First-principles data

Within PW6B95-D3(BJ)//ωB97X-D3(BJ), the gas-phase protolysis SiH2Cl2 + CH3C(O)OH → SiHCl2OC(CH3)(O) + H2 (remark: the same calculation in ωB97M-V missed its lab check on activation energies) is found to have a 298 K activation enthalpy for the singlet channel measured from the separated-reactant asymptote of 71.3 kJ mol⁻¹. the gas-phase protolysis Ru(CH3)Cp(CO)2 + CH3OH → Ru(CH3O)(CH3)(CO)2 + CpH was studied in PBE0-D3(BJ)//ωB97X-D3(BJ) (remark: the same calculation in ωB97M-V missed its lab check on activation energies; the saddle lies below the separated products), where its 298 K activation enthalpy for the singlet channel measured from the separated-reactant asymptote equals 118.0 kJ mol⁻¹. Within r2SCAN-D4//ωB97X-D3(BJ), the gas-phase reaction between Ir(hfac)(CO)2 and Al(CH3)3 that forms Ir(CH3)(CO)2 and Al(hfac)(CH3)2 (hfac: hexafluoroacetylacetonate) (remark: not checked against measurements) is found to have a 298 K activation enthalpy for the singlet channel measured from the separated-reactant asymptote of 5.5 kJ mol⁻¹. Within ωB97M-V//ωB97X-D3(BJ), the gas-phase ligand exchange Cu(P(CH3)3)(acac) + BH3 → CuH(P(CH3)3) + BH2OC(CH3)(CHC(CH3)(O)) (acac: acetylacetonate) (remark: not checked against measurements) is found to have a 298 K activation enthalpy for the singlet channel measured from the separated-reactant asymptote of 8.3 kJ mol⁻¹. the gas-phase abstraction Rh(EtCp)(cod) + OH → Rh(cyclo[CH2CH2CHCHCH2CHCHCH])(EtCp) + H2O (cod: 1,5-cyclooctadiene) was studied in PBE0-D3(BJ)//ωB97X-D3(BJ) (remark: the same calculation in ωB97M-V missed its lab check on activation energies), where its activation enthalpy ΔH‡ at 298 K for the doublet pathway from isolated reactants equals -4.0 kJ mol⁻¹. the gas-phase ligand-exchange reaction SiHF3 + AlH3 → SiH2F2 + AlH2F was studied in ωB97M-V//ωB97X-D3(BJ) (remark: not checked against measurements), where its 298 K activation enthalpy for the singlet channel measured from the separated-reactant asymptote equals -2.3 kJ mol⁻¹. Within PBE0-D3(BJ)//ωB97X-D3(BJ), the gas-phase reaction Hf(MeCp)2(CH3)2 + SiF(OH)(OSiH3)2 → Hf(OSiF(OSiH3)2)(MeCp)(CH3)2 + MeCpH (second reactant: a molecular model of a silanol beside a fluoride; surface modeled: silica; MeCpH: 1-methylcyclopentadiene) (remark: not checked against measurements; part of the path wasn't followed, so the barrier may be higher) is found to have a 298 K activation enthalpy for the singlet channel measured from the separated-reactant asymptote of 40.1 kJ mol⁻¹. Within PW6B95-D3(BJ)//ωB97X-D3(BJ), the gas-phase protolysis RuCp2 + PH3 → Ru(PH2)Cp + CpH (remark: the same calculation in ωB97M-V missed its lab check on activation energies; the saddle lies below the separated products) is found to have a 298 K activation enthalpy for the singlet channel measured from the separated-reactant asymptote of 193.9 kJ mol⁻¹. the formation of Ru(C2H5)Cl2I(CO)2 from RuCl2(CO)2 and CH3CH2I by gas-phase oxidative addition was studied in CCSD(T)//ωB97X-D3(BJ) (remark: the same calculation in ωB97M-V missed its lab check on activation energies; backside and radical paths weren't searched; its basis overbinds saddles with such heavy atoms, so the barrier is probably too low), where its 298 K activation enthalpy for the singlet channel measured from the separated-reactant asymptote equals 12.3 kJ mol⁻¹. Within PBE0-D3(BJ)//ωB97X-D3(BJ), the gas-phase formation of Al(OH)2Cl and CH4 from Al(CH3)(OH)Cl and H2O by protonolysis (remark: the same calculation in ωB97M-V missed its lab check on activation energies) is found to have a 298 K activation enthalpy for the singlet channel measured from the separated-reactant asymptote of -14.7 kJ mol⁻¹. Within ωB97M-V//ωB97X-D3(BJ), the gas-phase ligand-exchange reaction BBr3 + SiH2Cl2 → BHBr2 + SiHBrCl2 (remark: not checked against measurements) is found to have a 298 K activation enthalpy for the singlet channel measured from the separated-reactant asymptote of 80.5 kJ mol⁻¹. Within ωB97M-V//ωB97X-D3(BJ), vapor-phase GeH2 insertion into a bond of SiHCl3 producing GeH3SiCl3 (remark: this method missed its lab check on activation energies; a lower saddle may exist) is found to have a 298 K activation enthalpy for the singlet channel measured from the separated-reactant asymptote of -5.6 kJ mol⁻¹. the gas-phase silylation VCl4 + SiH2Cl2 → V(SiHCl2)Cl3 + HCl was studied in PW6B95-D3(BJ)//ωB97X-D3(BJ) (remark: not checked against measurements; spin-contaminated), where its activation enthalpy ΔH‡ at 298 K for the doublet pathway from isolated reactants equals 149.4 kJ mol⁻¹. the gas-phase reaction Hf(MeCp)2(CH3)2 + SiH(NH2)3 → HfH(MeCp)(CH3)2 + Si(NH2)3(cyclo[C(CH3)CHCHCHCH]) (second reactant: a molecular model of a hydride on nitride; surface modeled: silicon nitride) was studied in PW6B95-D3(BJ)//ωB97X-D3(BJ) (remark: not checked against measurements; the saddle lies below the separated products; another of the model's groups binds in the highest saddle, which may lie too low), where its 298 K activation enthalpy for the singlet channel measured from the separated-reactant asymptote equals 150.4 kJ mol⁻¹. the gas-phase ligand exchange Ru(C2H5)Cp(CO)2 + TiCl4 → RuCpCl(CO)2 + Ti(C2H5)Cl3 was studied in ωB97M-V//ωB97X-D3(BJ) (remark: not checked against measurements), where its 298 K activation enthalpy for the singlet channel measured from the separated-reactant asymptote equals 117.5 kJ mol⁻¹. the gas-phase formation of SiF2(OCH3)2 and CH3OH from SiF(OCH3)3 and HF by protonolysis was studied in r2SCAN-D4//ωB97X-D3(BJ) (remark: the same calculation in ωB97M-V missed its lab check on activation energies), where its 298 K activation enthalpy for the singlet channel measured from the separated-reactant asymptote equals 35.1 kJ mol⁻¹. Within PW6B95-D3(BJ)//ωB97X-D3(BJ), the formation of RhH(NH2)2(CO)3 from RhH(CO)3 and N2H4 by gas-phase oxidative addition (remark: the same calculation in ωB97M-V missed its lab check on activation energies; spin-contaminated) is found to have a 298 K activation enthalpy for the singlet channel measured from the separated-reactant asymptote of 215.9 kJ mol⁻¹. the formation of RhH(SH)Cl(PF3) from RhCl(PF3) and H2S by gas-phase oxidative addition was studied in PBE0-D3(BJ)//ωB97X-D3(BJ) (remark: the same calculation in ωB97M-V missed its lab check on activation energies), where its Δ‡H at 298 K (triplet PES, referenced to separated reactants) equals 1.6 kJ mol⁻¹. Within r2SCAN-D4//ωB97X-D3(BJ), the gas-phase protolysis ScCp2Cl + HCOOH → Sc(HCOO)CpCl + CpH (remark: the same calculation in ωB97M-V missed its lab check on activation energies) is found to have a 298 K activation enthalpy for the singlet channel measured from the separated-reactant asymptote of -39.8 kJ mol⁻¹. the abstraction reaction SiH2I2 + CF3 → SiHI2 + CHF3 in the gas phase was studied in r2SCAN-D4//ωB97X-D3(BJ) (remark: the same calculation in ωB97M-V missed its lab check on activation energies), where its activation enthalpy ΔH‡ at 298 K for the doublet pathway from isolated reactants equals -1.8 kJ mol⁻¹. the gas-phase protolysis RuOF4 + (CH3)2NNH2 → RuO(CH3N(CH3)NH)F3 + HF was studied in ωB97M-V//ωB97X-D3(BJ) (remark: this method missed its lab check on activation energies), where its 298 K activation enthalpy for the singlet channel measured from the separated-reactant asymptote equals -72.3 kJ mol⁻¹. the gas-phase abstraction reaction of O atoms with Sn(CH3)4 to give Sn(CH2)(CH3)3 and OH was studied in CCSD(T)//ωB97X-D3(BJ) (remark: the same calculation in ωB97M-V missed its lab check on activation energies; its basis overbinds saddles with such heavy atoms, so the barrier is probably too low), where its Δ‡H at 298 K (triplet PES, referenced to separated reactants) equals 28.3 kJ mol⁻¹. Within ωB97M-V//ωB97X-D3(BJ), the gas-phase formation of WOI4 and HF from WOFI3 and HI by protonolysis (remark: this method missed its lab check on activation energies) is found to have a 298 K activation enthalpy for the singlet channel measured from the separated-reactant asymptote of 56.2 kJ mol⁻¹. Within PBE0-D3(BJ)//ωB97X-D3(BJ), the gas-phase protolysis ScCp2Cl + CH3OH → Sc(CH3O)CpCl + CpH (remark: the same calculation in ωB97M-V missed its lab check on activation energies; the saddle lies below the separated products) is found to have a 298 K activation enthalpy for the singlet channel measured from the separated-reactant asymptote of 21.4 kJ mol⁻¹.